First-principles data

Bi3GaS3Te3 (space group Pm) was studied in rev-vdW-DF2, where its volume equals 29.5 Å³/atom.

Within GGA-PBEsol, LuCuO2 (space group R-3m) is found to have a shear modulus (Hill average) of 37.88 GPa, a Young's modulus (Hill average) of 103.9 GPa, an elastic constant C11 of 197.0 GPa, an elastic constant C12 of 68.11 GPa and an elastic constant C13 of 103.1 GPa.

Within GGA-PBEsol, Cu6InSn (space group P-6m2) (-1.5% biaxial strain in the (0001) plane) is found to have a density of states within about 0.2 eV of the Fermi level of 0.299 states/eV per atom, an energy relative to the unstrained cell of 4.269 meV/atom and a mean in-plane stress, positive in tension of -2.802 GPa.

TiZrVS$_{6}$ (space group No. 156) was studied in r2SCAN+rVV10, where its density of states within about 0.2 eV of the Fermi level equals 0.194 states/eV per atom, its spin polarisation near the Fermi level equals 81.99 % and its largest spin moment on one atom equals 1.281 μB.

Within vdW-DF-cx, ordered Ba0.5Sr0.5HfO3 (space group P4/mmm, No. 123) (remark: doubtful: it includes the strain energy of another functional's geometry) is found to have a formation energy of -3.68 eV/atom.

Within HSE, ScPtCuSn (space group No. 216) (in the unit cell of ScPtCuGa) is found to have a theoretical band gap of 0.00 eV.

Within r²SCAN, TiNb$_{2}$Mo$_{3}$ (space group No. 65) ((010)-plane biaxial strain: +1.5%) is found to have a volume of 16.5 Å³/atom.

Cr3Te4 (space group R-3) was studied in GGA-PBEsol (remark: without LO-TO splitting), where its highest zone-center phonon frequency equals 314 cm-1.

Sc$_{2}$C (space group No. 164) (at 16 gigapascals) was studied in optB88-vdW, where its reflectance at 589 nm equals 39.95 %, its refractive index at 589 nm equals 2.795, its extinction coefficient at 589 nm equals 2.053, its refractive index at 193 nm equals 1.713 and its extinction coefficient at 193 nm equals 1.683.

Y$_{6}$NiGe$_{2}$ (space group No. 189) was studied in DFT-LDA, where its density of states within about 0.2 eV of the Fermi level equals 1.421 states/eV per atom.

Ni$_{5}$CoCu$_{4}$Bi$_{2}$ (space group No. 8) was studied in HISS, where its net magnetic moment equals 0.34 μB/atom.

WFeIr2 (space group P4/mmm) (on the lattice of NbFeIr2) was studied in MACE-MPA-0 (machine-learned potential), where its elastic constant C44 equals 171.6 GPa, its Poisson's ratio (Hill average) equals 0.221, its longitudinal speed of sound in a polycrystal equals 5.124 km/s, its transverse speed of sound in a polycrystal equals 3.067 km/s and its elastic Debye temperature equals 414.6 K.

Within EAM (force field), Ti$_{3}$Cu (space group No. 221) ((110)-plane biaxial strain: +1%) is found to have an energy relative to the unstrained cell of 1.873 meV/atom and a mean in-plane stress, positive in tension of 1.817 GPa.

CoCu6Al7 (space group P2/m) (+0.75% biaxial strain in the (001) plane) was studied in r²SCAN, where its theoretical band gap equals 0.00 eV.

Within GGA-PBEsol, PuS (space group Pm-3m) is found to have an elastic Debye temperature of 257.7 K.

Within GGA-PBEsol, InWN3 (space group Pmc21) (remark: without LO-TO splitting) is found to have a highest zone-center phonon frequency of 879 cm-1.

Within r²SCAN, Sr$_{2}$LuBiO$_{6}$ (space group No. 12) is found to have an elastic Debye temperature of 407.4 K.

Within PBEsol+SOC, Sc3Mn2Ag (space group P4/mmm) is found to have a net magnetic moment of 0.52 μB/atom.

AuIF$_{6}$ (space group No. 225) was studied in HSE (remark: doubtful: it includes the strain energy of another functional's geometry), where its formation energy equals -1.17 eV/atom.

Within GGA-PBEsol, MnIr2Sn4 (space group R-3m) (remark: not the ground state) is found to have a density of states within about 0.2 eV of the Fermi level of 0.664 states/eV per atom, a spin polarisation near the Fermi level of -35.24 %, an elastic constant C11 of 150.8 GPa, an elastic constant C12 of 121.2 GPa, an elastic constant C13 of 116.9 GPa and an elastic constant C33 of 128.4 GPa.

Within r2SCAN+D3(BJ), C$_{8}$H$_{8}$O$_{2}$Te$_{2}$ (space group No. 2) is found to have a formation energy of -0.11 eV/atom.

Within OFR2, NaLiTiF$_{6}$ (space group No. 149) is found to have a formation energy of -3.21 eV/atom.

Sr$_{3}$RuFe$_{2}$O$_{9}$ (space group No. 164) ((11-20)-plane biaxial strain: -0.5%) was studied in HSE, where its theoretical band gap equals 0.00 eV.

HgF (space group F-43m) was studied in HSE06+D3(BJ) (remark: doubtful: it includes the strain energy of another functional's geometry), where its formation energy equals -0.73 eV/atom. In experiments on Hg2F2 (I4/mmm), the formation enthalpy is -485 kJ/mol (298 K).